Simulation summary

Within rVV10, a neutral W-on-Te antisite (site 1 of 3) in NbW3S5Te3 [P3m1] (36-atom cell, from the pure elements) is found to have a ΔE_f of 3.8 eV.
Within DFT (r2SCAN), a neutral Rh vacancy (6-fold site) in AgRh5Se8 [I-4m2] (28-atom cell, from the pure elements) is found to have a ΔE_f of 2.2 eV.
A neutral vacancy on the In sublattice (VIn) in Nb4InSiC2 [P-6m2] (32-atom cell, from the pure elements) was studied in r2SCAN+SOC (remark: doubtful: it includes the strain energy of another functional's geometry), where its ΔE_f equals 2.4 eV.
Within hybrid DFT (HSE06), a neutral Zn interstitial (Zn_i) in CdZn7SeTe7 [Pm] (32-atom cell, from the pure elements) (remark: doubtful: it includes the strain energy of another functional's geometry) is found to have a ΔE_f of 2.3 eV.
Within MACE-MPA-0 (machine-learned potential), a neutral vacancy on the Ni sublattice (VNi) in TaNi3 intermetallic [P63/mmc] (24-atom cell, Ni-rich) is found to have a ΔE_f of 1.9 eV.
Within hybrid DFT (HSE06), a neutral Ge-on-C antisite (site 2 of 2) in Ge3Si2C3 [Fmm2] (40-atom cell, from the pure elements) is found to have a ΔE_f of 0.4 eV.
A neutral vacancy on the Cl sublattice (VCl) (site 1 of 2) in potassium calcium chloride (KCaCl3) [Cmcm] (30-atom cell, from the pure elements) was studied in SevenNet-l3i5 (machine-learned potential), where its ΔE_f equals 2.8 eV.
A neutral vacancy on the Ga sublattice (VGa) (next to 2 Ga, 6 Zn and 4 Zr) in Zr2Zn3Ga3 intermetallic [Pmmm] (32-atom cell, from the pure elements) was studied in PET-MAD-S 1.6 (machine-learned potential), where its ΔE_f equals 1.7 eV.
Within DFT (LDA), neutral antisite Sn on the Si sublattice (SnSi) (site 2 of 2) in SnSi2Ge3 [P21] (24-atom cell, from the pure elements) is found to have a ΔE_f of 0.2 eV.
Neutral antisite P on the Mo sublattice (PMo) (site 3 of 4) in tantalum tungsten molybdenum phosphide (TaWMo4P6) [P1] (36-atom cell, from the pure elements) was studied in DFT (r2SCAN), where its ΔE_f equals 3.9 eV.
Within DFT (r2SCAN), neutral antisite Hf on the Pt sublattice (HfPt) in hafnium titanium platinum sulfide (HfTiPtS6) [P3m1] (36-atom cell, from the pure elements) (remark: doubtful: it includes the strain energy of another functional's geometry) is found to have a ΔE_f of -3.2 eV.
A neutral O vacancy (next to 2 Ti) in Ba3Ti2PbO9 [P-3m1] (30-atom cell, from the pure elements) was studied in SOGGA (remark: doubtful: it includes the strain energy of another functional's geometry), where its ΔE_f equals 1.8 eV.